Calculated properties

Task: estimate the r²SCAN+rVV10 result for Pnma NiGe(001) on C2/m Sc2Si2O7(010).
Answer: minimum atom–atom distance between film and substrate 1.93 angstrom and interfacial dipole shift 1.51 eV

Q: What does r²SCAN+rVV10 give for P63/mmc WSe2(0001) on P63/mmc MoS2(0001)?
A: The ideal work of separation is 0.41 J/m^2, the minimum atom–atom distance between film and substrate is 3.62 angstrom and the interfacial dipole shift is -0.18 eV.

Task: estimate the r²SCAN+rVV10 with HSE06 band edges result for a film of Ni(111) on pseudobrookite-type Ta$_{3}$N$_{5}$(110).
Answer: φ$_{Bn}$ 0.42 eV

Q: What does r²SCAN+rVV10 with HSE06 band edges give for the TiO$_{2}$(110) (P4$_{2}$/mnm)/RbIO$_{3}$(11-20) heterojunction?
A: The valence band step from the substrate to the film is 0.20 eV and the conduction band step from the substrate to the film is -0.02 eV.